DFT results

Ga2BaTe4 (P422, No. 89) | DD-r²SCANH with spin-orbit coupling | bandgap difference (lowest direct − fundamental, DD-r2SCANH) 0.00 eV